ωB97M-V/C-PCM//B3LYP-D4 run on Ti-O bond-breaking reaction in aqueous etching of Ti silicate by the F⁻ ion (cluster model TiF3-OSi(OH)3), 3 extra explicit H2O, [etchant] = 1 M, incoming ligand coordinates to the metal first (remark: this method missed its lab check; the change with temperature is unreliable; the metal has fewer neighbors than in many solids, so may react far more easily than its film; the metal may hold too few waters; ωB97M-V's barriers on metals are below measured ones; forms with a further bridge, which can be much lower, were left out) finished: log10 of the per-bond transition state theory rate in s⁻¹ at 80 °C in 1 M etchant = 6.4
LAK on r2SCAN geometries run on amorphous In-Ga oxide (In:Ga = 3:1), O atom (bonded to 4 In; 3.12 Å from the defect) at interstitial H (charge +1; as a hydroxyl; nearest metals Ga at 2.5 Å, In at 2.5 Å, In at 2.6 Å, In at 2.6 Å and In at 3.1 Å) (remark: such values missed their lab check; a learned potential made the glass) finished: ¹⁷O quadrupolar coupling constant C_Q = -2.61 MHz
DD-r2SCAN run on alpha-quartz silica [P3221], defect pair of an O self-interstitial and a P substitutional on Si (O_{i}–P_{Si}), spin state with total moment 1 μB for defect charge 0 and 0 μB for defect charge -1, metastable form of the defect at charge 0 finished: total mass-weighted distortion ΔQ (0/-1) = 4.66 amu^½ Å, peak atomic displacement for the 0/-1 charge-state pair = 0.58 Å
ωB97M-V//r2SCAN+rVV10 run on 2×2 Al adatom structure of clean AlN(000-1), reaction N2H4(g) → N2H3* + H* (dissociative adsorption; N2H3 goes to the Al adatom and H to the N rest atom) at an adatom and the nearest rest atom (bare Al and bare N), 1.00 nm² slab cell (remark: r2SCAN+rVV10 missed its lab check on barriers) finished: activation energy from the adsorbed state = 0.69 eV, transition-state energy relative to the separated reactants = -1.55 eV, reverse activation energy = 1.69 eV
r2SCAN+rVV10//rev-vdW-DF2 run on cyclo[CH2CH2CH2CH2CH2CH]* → cyclo[CH2CH2CH2CH2CHCH]* + H* on Si/Ti-terminated Ti5Si3(0001) (remark: not checked against measurements; run without spin, with rev-vdW-DF2's change with spin added; the program warned about an electronic state) finished: Δ_rE for separately adsorbed species = -0.69 eV
r2SCAN run on amorphous Ga-Zn oxide (Ga:Zn = 2:1), Zn atom (bonded to 4 O; 2.33 Å from the defect) at interstitial H (charge -1; as a hydroxyl; nearest metals Zn at 2.3 Å, Ga at 2.4 Å, Ga at 2.5 Å, Zn at 2.6 Å and Ga at 3.3 Å) (remark: such values missed their lab check; a learned potential made the glass; it may ionize in a larger cell; metals trap two of the electrons) finished: ⁶⁷Zn NQCC (C_Q) = 32.8 MHz, EFG asymmetry parameter η = 0.85
rev-vdW-DF2 with HSE06 band edges run on cristobalite-like germanium diselenide [I-42d], Pt substitutional on Ge (PtGe), chemical potentials referenced to the elemental phases (remark: a lower state may be missing; not checked against measurements) finished: defect formation energy with E_F halfway between the VBM and CBM = 1.59 eV, energetically most favorable charge state, Fermi level halfway between VBM and CBM = 0.00 e
r2SCAN on r2SCAN+rVV10 geometries run on pristine β-Si3N4(0001), C atom (in CHF; bonded to H and F, and to N of the surface) of reacted CHF3 (split into CHF (on N) and 2 × F (on Si)), 0.67 nm⁻² coverage (remark: the surface is metastable, as it has a lower form; other products may be lower) finished: Bader effective charge of carbon in the ground state = 1.43 e